Calculations on a slab cut parallel to the (100) plane of Al2Au2Zr (thickness ≈ 8 Å) with r2SCAN yield a density of states within about 0.2 eV of the Fermi level of 0.509 states/eV per atom.
With LDA, we obtain for the (001) monoclinic Bi2Ni3Te2 surface in C2/m, #12 (11.5 Å thin film) a density of states within about 0.2 eV of the Fermi level of 0.657 states/eV per atom.
Calculations on the (110) tetragonal In4ScY3 surface in P4/mmm, #123 (12.9 Å thin film) with rMS-RPBEl yield a density of states within about 0.2 eV of the Fermi level of 0.752 states/eV per atom.
With r²SCAN+D3(BJ)-ATM, we obtain for the (110) orthorhombic Ga2Ag3Sc2 surface in Cmmm, #65 (12.0 Å thin film) a density of states within about 0.2 eV of the Fermi level of 0.550 states/eV per atom.
With WC, we obtain for the (001) orthorhombic PdScY surface in Pnma, #62 (8.3 Å thin film) a density of states within about 0.2 eV of the Fermi level of 1.258 states/eV per atom.
With PBEsol, we obtain for monoclinic InAu6Sc2 in C2/m, #12 a density of states within about 0.2 eV of the Fermi level of 0.376 states/eV per atom.
Calculations on the (10-10) hexagonal CuAu5 surface in P-62m, #189 (17.0 Å thin film) with WC yield a density of states within about 0.2 eV of the Fermi level of 0.304 states/eV per atom.
With r²SCAN+SOC, we obtain for the (110) surface of Mg4AgGa5 in P4/mmm (4.2 Å film) (remark: doubtful) a density of states within about 0.2 eV of the Fermi level of 0.347 states/eV per atom.
With PBEsol, we obtain for a slab cut parallel to the (010) plane of InRuZr (thickness ≈ 12 Å, indexed as {001} in the underlying tetragonal cell, Zn substituted for the outermost In) a density of states within about 0.2 eV of the Fermi level of 0.715 states/eV per atom.
With mBEEF, we obtain for the (001) monoclinic Ag8Pd3 surface in C2/m, #12 (9.8 Å thin film) a density of states within about 0.2 eV of the Fermi level of 0.288 states/eV per atom.
With r²SCAN+D3(BJ)-ATM, we obtain for the (11-20) hexagonal Ti4SiC2S surface in P-6m2, #187 (7.7 Å thin film) a density of states within about 0.2 eV of the Fermi level of 0.506 states/eV per atom.
With BEEF-vdW, we obtain for the (110) tetragonal ZnTaTi2 surface in P4/mmm, #123 (9.1 Å thin film) (remark: doubtful: the cells may differ in a second way, such as a distortion that only some of them made, so their differences needn't come from the stated change) a density of states within about 0.2 eV of the Fermi level of 1.399 states/eV per atom.
Calculations on the (100) surface of LuCuAs2 in P4/nmm (7.6 Å film) with PBEsol yield a density of states within about 0.2 eV of the Fermi level of 0.380 states/eV per atom.
Calculations on K2NiF4-type CrSr2O4 with r²SCAN+rVV10 yield a density of states within about 0.2 eV of the Fermi level of 0.416 states/eV per atom, a spin polarisation near the Fermi level of 100 % and a largest spin moment on one atom of 1.991 μB.
With r2SCAN, we obtain for monoclinic Sc6CN2 in C2/m, #12 a density of states within about 0.2 eV of the Fermi level of 0.578 states/eV per atom.
Calculations on the (010) monoclinic GaY6Te5 surface in C2/m, #12 (19.2 Å thin film) with MS1 yield a density of states within about 0.2 eV of the Fermi level of 0.508 states/eV per atom.
With vdW-DF3-opt1, we obtain for orthorhombic Al3ZnTi2 in Cmmm, #65 a density of states within about 0.2 eV of the Fermi level of 0.515 states/eV per atom.
Calculations on the (10-10) trigonal Co3Fe2Ge surface in P-3m1, #164 (6.9 Å thin film) with HSE06 yield a density of states within about 0.2 eV of the Fermi level of 0.182 states/eV per atom, a spin polarisation near the Fermi level of 53.30 % and a largest spin moment on one atom of 3.416 μB.
With PBEsol, we obtain for the (100) surface of Sr2Cu in I4/mcm (11.4 Å film) a density of states within about 0.2 eV of the Fermi level of 0.743 states/eV per atom.
With MGGAC, we obtain for monoclinic Ca2Sr5 in C2/m, #12 a density of states within about 0.2 eV of the Fermi level of 1.012 states/eV per atom.
With r²SCAN+D3(BJ)-ATM+SOC, we obtain for the (110) tetragonal W4VTa3 surface in P4/mmm, #123 (9.0 Å thin film) a density of states within about 0.2 eV of the Fermi level of 0.872 states/eV per atom.
With HISS+SOC, we obtain for the (100) tetragonal AlZn2BaGe surface in I4mm, #107 (6.7 Å thin film) a density of states within about 0.2 eV of the Fermi level of 0.310 states/eV per atom.
Calculations on the (100) tetragonal AlHf4P surface in I422, #97 (16.3 Å thin film) with LDA yield a density of states within about 0.2 eV of the Fermi level of 0.552 states/eV per atom.
Calculations on Hf2NiC in Cmcm with BLYP yield a density of states within about 0.2 eV of the Fermi level of 0.434 states/eV per atom.